First-principles data

- baddeleyite (zirconium(IV) oxide), carbon substituting for oxygen, charge -2, on the O site with 4 Zr at 2.15 to 2.27 Å: DFT (r2SCAN) Bader charge of Zr (mean over 3 atoms 2.1 Å from the defect's centre) 2.50 e, Bader charge of Zr (one atom 2.2 Å from the defect's centre) 2.50 e, Bader charge of O (one atom 2.6 Å from the defect's centre) -1.29 e, Bader charge of O (mean over 2 atoms 2.7 Å from the defect's centre) -1.36 e, Bader charge of O (mean over 2 atoms 2.8 Å from the defect's centre) -1.35 e, Bader charge of O (mean over 2 atoms 3.0 Å from the defect's centre) -1.31 e
- a-SiO$_2$ with 4.1 surface OH sites per nm², etch step (*O)2SiF2 + CHF3(g) → (*O)SiF3 + *OCHF2 (CHF3 breaking the Si-O back bond; once the site has reacted with 1 HF), at the Si that starts bonded to F at 1.57, F at 1.58, O at 1.60 and O at 1.61 Å, whose 1.61 Å bond breaks, 1.45 nm² cell: HSE06-D3(BJ)//r²SCAN+rVV10 with a CCSD(T) cluster correction (remark: not checked against measurements; one patch of a glass that a learned potential made; one site of one small amorphous model; the surface is metastable, as it has a lower form) adsorption energy before reaction (negative if bound) -0.33 eV, reaction energy (from the separated reactants to the product) -0.33 eV
- InGaZnO$_4$ (indium gallium zinc oxide) in P2/m, complex of nitrogen substituting for oxygen and nitrogen substituting for oxygen, Ga and Zn ordered in rows, charge -1, C1 symmetry, atom: the defect's N with the shorter distance to its nearest Ga, with 2 Ga and 2 Zn as neighbours: DFT (r2SCAN) single-atom (Einstein) wavenumber (stiffest axis, with all other atoms held) 723 cm-1, single-atom (Einstein) wavenumber (middle axis, with all other atoms held) 645 cm-1, single-atom (Einstein) wavenumber (softest axis, with all other atoms held) 468 cm-1
- Ge (germanium), chlorine interstitial: r²SCAN with HSE06 band edges + a hydrogenic model with r²SCAN's band mass (remark: an unsure finite-size correction; a lower state may be missing; spin-orbit coupling matters here, and is left out; too shallow, from the light mass at Γ; this method missed its lab check) transition level above valence band (+1/0) 0.76 eV, transition level below conduction band (+1/0) 0.00 eV
- amorphous InGaZnO_x (In/Ga/Zn molar ratio 5/1/3), O atom (bonded to 2 In and 1 Ga; 3.14 Å from the defect) at an O vacancy holding one H (charge +1; as H on metal; the missing O was bonded to 3 In and 1 Zn; nearest metals In at 1.9 Å, In at 2.5 Å, In at 2.5 Å, Zn at 2.6 Å and In at 3.3 Å): LAK on r²SCAN geometries (remark: such values missed their lab check; a learned potential made the glass; includes a lasting rearrangement of the glass) quadrupole coupling C_Q of ¹⁷O 4.76 MHz
- Si (elemental silicon), complex of the iron interstitial and a gallium substitutional, charge +1, spin 2, about Cs symmetry, nucleus: Si with 3 Si at 2.35 to 2.37 Å, 1 Ga at 2.44 Å and 1 Fe at 2.81 Å, 2.81 Å from the atom with the most spin: hybrid DFT (HSE06) (remark: the isotropic part lacks core polarization) principal ²⁹Si hyperfine value (smallest in size) -7.84 MHz, principal ²⁹Si hyperfine value (middle in size) -8.43 MHz, principal ²⁹Si hyperfine value (largest in size) -10.8 MHz
- gaseous Si(nBu)Cl3: PBE0-D3(BJ) dipole moment 2.35 D, HOMO energy -8.79 eV, computed HOMO-LUMO gap 8.43 eV, zero-point energy 337.2 kJ/mol, standard entropy at 298 K 440 J/(mol K), harmonic wavenumber of the strongest infrared band 599 cm-1
- Rh(111) with 4.0 Br per nm² on its terrace, etch step *RhBr + *Br → RhBr2(g) (the Rh is an adatom, and takes Br from the terrace), 0.99 nm² cell: transition-state theory on r²SCAN+rVV10 (remark: not checked against measurements; a higher saddle may lie on the way; another form of the site takes a further ligand with no barrier; r2SCAN+rVV10's magnetism here may be an artefact; the products lie above the transition state) log10 of the rate constant of crossing the barrier in s⁻¹ (25 °C) 10.0, log10 of the rate constant of crossing the barrier in s⁻¹ (250 °C) 11.0, log10 of the rate constant of crossing the barrier in s⁻¹ (600 °C) 11.5